Formula & Case & Method & Remark & Result \\
\hline
bare Cu(111) slab & P atom (in Cl2OP; bonded to O and 2 Cl, and to Cu of the surface) of reacted POCl3 (split into Cl2OP (on Cu) and Cl (on Cu)), coverage 1.14 per nm² & RPBE ΔSCF on r2SCAN+rVV10 geometries & not checked against measurements; other products may be lower & vacuum-referenced P 2p3/2 BE shift (WF of the adsorbate-free surface added) from P coordinated to O and 3 Cl in POCl3 vapor -4.34 eV \\
Ir(111) surface with a 1/4 ML (2×2) oxygen overlayer in fcc hollow sites & P atom (bonded to 3 H, and to Ir of the surface) of intact adsorbed PH3, coverage 0.98 per nm² & r2SCAN ΔSCF on r2SCAN+rVV10 geometries & not checked against measurements; at best metastable, as a reacted form is lower & P 2p3/2 binding energy shift relative to P bonded to 3 H in gas-phase PH3, with the work function of the adsorbate-free surface added -0.66 eV; P 2p3/2 BE shift due to initial-state effects, relative to P with bonds to 3 H in PH3 vapor, with the adsorbate-free surface's WF added 2.45 eV; P 2p3/2 binding-energy shift due to final-state effects, relative to phosphorus bonded to 3 hydrogen atoms in gaseous PH3, after adding the work function of the surface without adsorbates -3.11 eV \\
clean (0001) surface of β-Si3N4 & P atom (bonded to 3 H, and to Si of the surface) of intact adsorbed PH3, coverage 0.67 per nm² & HSE06 ΔSCF on r2SCAN+rVV10 geometries & not checked against measurements; the surface is metastable, as it has a lower form; at best metastable, as a reacted form is lower & P 2p3/2 XPS peak shift in binding energy, referenced to P with 3 bonded H neighbours in PH3 vapour 0.60 eV \\
bare Rh(111) slab & P atom (bonded to 3 H, and to Rh of the surface) of intact adsorbed PH3, coverage 1.01 per nm² & RPBE ΔSCF on r2SCAN+rVV10 geometries & not checked against measurements; at best metastable, as a reacted form is lower & P 2p3/2 binding energy shift relative to P bonded to 3 H in gas-phase PH3, with the work function of the adsorbate-free surface added -1.38 eV \\
bare TiN(100) & P atom (bonded to 3 H, and to Ti of the surface) of intact adsorbed PH3, coverage 0.86 per nm² & PBEsol ΔSCF on r2SCAN+rVV10 geometries & not checked against measurements & P 2p3/2 binding energy shift relative to P bonded to 3 H in gas-phase PH3, with the work function of the adsorbate-free surface added -2.45 eV \\
hydroxylated α-cristobalite SiO2(101) (single silanols, 4.9 OH/nm²) & P atom (in a molecule with no bond to the surface; bonded to 3 O and C) of intact adsorbed BuPO3H2, coverage 0.61 per nm² & PBEsol ΔSCF on r2SCAN+rVV10 geometries & not checked against measurements & core-level P 2p3/2 binding-energy shift (relative to P bonded to 3 O and C in gaseous BuPO3H2) -0.07 eV \\
hydroxylated m-ZrO2(-111) slab with 4.5 bridge-bonded OH per nm² of surface & P atom (in C4H10O3P; bonded to 3 O and C) of reacted BuPO3H2 (split into C4H10O3P (on Zr) and H (on O)), coverage 0.75 per nm² & HSE06 ΔSCF on r2SCAN+rVV10 geometries & not checked against measurements; other products may be lower & core-level P 2p3/2 binding-energy shift (relative to P bonded to 3 O and C in gaseous BuPO3H2) -1.45 eV \\
amorphous HfO2 surface with OH at an areal density of 6.7 nm⁻² & P atom (bonded to 3 H, and to Hf of the surface) of intact adsorbed PH3, coverage 0.84 per nm² & r2SCAN ΔSCF on r2SCAN+rVV10 geometries & not checked against measurements; one small patch, and a learned potential made the glass & P 2p3/2 XPS peak shift in binding energy, referenced to P with 3 bonded H neighbours in PH3 vapour -1.04 eV; P 2p3/2 binding-energy shift excluding final-state relaxation, relative to P coordinated to 3 H in gaseous PH3 0.59 eV; P 2p3/2 core-level shift minus its initial-state part, relative to P bonded to 3 H in gas-phase PH3 -1.63 eV \\
bare Si(100) p(2×2) surface with tilted dimers & P atom (bonded to 3 Cl, and to Si of the surface) of intact adsorbed PCl3, coverage 0.85 per nm² & PBEsol ΔSCF on r2SCAN+rVV10 geometries & not checked against measurements; at best metastable, as a reacted form is lower; less sure, as electrons probably drifted into a level that the hole pulls down & P 2p3/2 XPS peak shift in binding energy, referenced to P with 3 bonded Cl neighbours in PCl3 vapour -1.93 eV \\